Computed values

With RPBE//r²SCAN+rVV10, we obtain for the etch step *OH + *OH → *O + H2O(g) (H2O forming from OH and a neighbouring OH; once the site has reacted with 2 HCl) on clean (110) surface of IrO2 (simulation cell with a 1.20 nm² cross-section parallel to the surface) (remark: not checked against measurements; its electronic state is in doubt; the initial surface may have a lower form) a reaction energy to the adsorbed products, before desorption of 1.35 eV.
With BEEF-vdW on rev-vdW-DF2 geometries, we obtain for an ordered monolayer of the carboxylic acid C13H23F3O2 (R-COOH → RCOO* + ½ H2, R = 12,12,12-trifluorododecyl) on bare RuAl(110) (remark: not checked against measurements; r2SCAN+rVV10's magnetism here may be an artefact; a small difference, which magnifies errors) a reaction energy ΔE_r per molecule inserted into the monolayer (from 3.19 to 3.99 molecules/nm², negative if downhill) of -2.5 eV.
Calculations on the gas-phase reaction of Co(CH2CHCH2)(CO)2 with CH3CH2I giving the oxidative-addition product Co(CH2CHCH2)(C2H5)I(CO)2 with ωB97M-V//ωB97X-D3(BJ) (remark: this method missed its lab check on activation energies; backside and radical paths weren't searched) yield a ΔH‡(298 K) relative to separated reactants on the singlet surface of 119.6 kJ mol⁻¹.
With r²SCAN, we obtain for the Vac_Ti–N_i complex in Si3Ti5 (P63/mcm) (vacant Ti site, Wyckoff position 4d) (remark: not checked against measurements; a lower pair with a displaced host atom isn't counted; only metastable, as the same atoms are lower as a pair) a formation energy relative to the most stable N site in the extreme Ti-rich limit, where a native defect has zero formation energy of 7.16 eV, a formation energy relative to the most stable N site in the extreme Si-rich limit, where a native defect has zero formation energy of 5.59 eV and a formation energy relative to the most stable N site, at the midpoint of the chemical potential range of 6.38 eV.
Calculations on a Ga atom (neighbours O at 1.84, 1.86 and 1.90 Å; nearest metal Zn at 3.14 Å; 1.94 Å from the defect) with the most spin in its sphere at an O vacancy holding one H (charge 0; as H on metal; the missing O was bonded to 1 In, 1 Ga and 2 Zn; nearest metals Zn at 1.8 Å, Ga at 1.9 Å, Zn at 2.1 Å, In at 2.6 Å and Zn at 3.3 Å) in amorphous 4:2:3 indium-gallium-zinc oxide with LAK on r²SCAN geometries (remark: a learned potential made the glass; it may ionize in a larger cell; this form is never the stable one in HSE06) yield an integrated s spin density within the atom's PAW sphere of 0.126 electrons, a p-orbital spin population in the atom's PAW sphere of 0.092 electrons and a d-orbital spin population in the atom's PAW sphere of 0.006 electrons.
With HSE06-D3(BJ) on r²SCAN+rVV10 geometries, we obtain for one Si atom on free-standing graphene with a four-atom hole (one C and its three neighbours) (remark: r2SCAN+rVV10 missed the one such barrier measured; bonds of the sheet break open; only between two bound sites, not for getting free; leaving the opening costs more; partly strain, at r2SCAN+rVV10's lattice constant) an activation energy for crossing the sheet from the site where it lands of 0.74 eV.
Calculations on the reaction Rh(acac)(cod)* + O* → Rh(CH3C(O)CHC(CH2)O)(cod)* + OH* on Rh(111) precovered with 7.6 O per nm² (1.57 nm² cell, acac: acetylacetonate, cod: 1,5-cyclooctadiene) with harmonic transition-state theory on RPBE//rev-vdW-DF2 (remark: the layer rearranges into a higher form than its reference, and a lower one may exist; the layer has a lower arrangement that the search missed; the search may have missed a lower arrangement of the layer; may be too fast, as any rise to the separated fragments isn't counted) yield a common logarithm of the rate constant of the forward reaction in s⁻¹ per site, at 200 °C and unit coverages of -5.1, a common logarithm of the rate constant of the forward reaction in s⁻¹ per site, at 300 °C and unit coverages of -2.0 and a common logarithm of the rate constant of the forward reaction in s⁻¹ per site, at 400 °C and unit coverages of 0.1.
With PBE0-D3(BJ)//ωB97X-D3(BJ), we obtain for the reactant complex for gas-phase abstraction from CoH(PF3)4 by atomic chlorine to give Co(PF3)4 and HCl (total electron spin 1/2) (remark: not checked against measurements) an enthalpy relative to the separated reactants at 298 K of -160.6 kJ mol⁻¹.
With r²SCAN+rVV10, we obtain for a free-standing rutile (P42/mnm) TiO2(110) slab with 6 cation layers (1 Si_Ti in a bare 2×1 cell of 38 Å², dopants in the first subsurface cation layer) (remark: this method missed its lab check) an E_seg (vs. middle of the slab, negative = favorable) of -0.072 eV per Si.
With B3LYP-D4/C-PCM with no outer waters, we obtain for aqueous [Sr(C3H2O4)(OH)(H2O)5]⁻ (roughly dodecahedral, singlet, ligand bound by 2 carboxyl O; ligand, in any protonation state: malonate) a harmonic frequency of the highest-energy normal mode of 3830 cm-1.
Calculations on H loss from SiH3N(CH3)2* to give SiH2N(CH3)2* and H* on the Si-terminated (110) facet of Mo3Si already carrying 8.9 Cl adatoms per nm² (1.35 nm² of surface per periodic cell) with harmonic transition-state theory on RPBE//rev-vdW-DF2 (remark: the layer rearranges into a higher form than its reference, and a lower one may exist; may be too fast, as any rise to the separated fragments isn't counted) yield a base-10 logarithm of the reaction probability per incident gas molecule at 300 °C, if not blocked by the layer of -31.4.
With RPBE, we obtain for Mo incorporated on the Si sublattice where Si-terminated CoSi2(111) meets β-Si3N4(0001) in a coincidence lattice (area per solute 0.49 nm², supercell with 4:1 surface cells, rotation angle 0°, in-plane strains in Si3N4 of -1.2% and -1.2%) (remark: not checked against measurements; an idealized interface, with no sites tried inside the Si3N4; depends on the coverage, as the cell is narrow) a lowest segregation energy, referenced to a substitutional site in bulk CoSi2 (negative values favour segregation) of -0.10 eV.
Calculations on a Ga atom (bonded to 4 O; to 5 O without the defect; 3.74 Å from the defect) at an O vacancy holding one H (charge +1; as H on metal; the missing O was bonded to 3 Ga; nearest metals Ga at 1.8 Å, Ga at 2.3 Å, Ga at 3.1 Å, Zn at 3.1 Å and Ga at 3.5 Å) in amorphous Ga-Zn mixed oxide with a molar Ga-to-Zn ratio of 5:1 with r²SCAN (remark: not checked against measurements; a learned potential made the glass; without the cell's charged background, about 0.2 eV higher per unit of positive charge; with the core hole its sign may differ) yield a ΔE_B(Ga 1s, initial state) with respect to the pristine-film Ga average of 0.15 eV and a defect-induced initial-state shift in the Ga 1s binding energy of the same atom of 0.21 eV.
With HISS, we obtain for N on Si's site near the interface of SiO2 on Si(001) (model 2) (3.1 Å into the Si from interface 1) (remark: one site in one model; the same calculation in HSE06 missed its lab check) a +1/0 trap level above the silicon valence band edge of 0.29 eV and a 0/-1 trap level above the silicon valence band edge of 1.23 eV.
With r²SCAN on r²SCAN+rVV10 geometries, we obtain for a surface O atom (bonded to 2 Hf, and to S of the adsorbate; 0.9 Å below the adsorbate-free surface's top heavy atom) beside adsorbed atomic S on hydroxylated (-111) face of monoclinic-phase HfO2 bearing 2.3 terminal and 2.3 bridging OH groups per square nanometer (surface coverage 0.76 nm⁻²) (remark: a bond of the surface opens) a ground-state Bader charge of O of -1.20 e and a q_Bader(O) with the core hole (hole charge included) of -0.75 e.
With DD-PBE0 on HSE06 geometries, we obtain for the Li_Ga–In_Ga complex in wurtzite GaN (P63mc) (charge -1, spin 1/2, about Cs symmetry, nucleus: Li with 4 N at 1.95 to 2.36 Å, part of the defect, 2.36 Å from the atom with the most spin) an a_iso(⁷Li) of -7.07 MHz, an anisotropic ⁷Li hyperfine constant b (A∥ = a + 2b) of 2.55 MHz, a ⁷Li quadrupole coupling constant (QCC) of -0.37 MHz and a local spin population from Voronoi analysis of 0.019 electrons.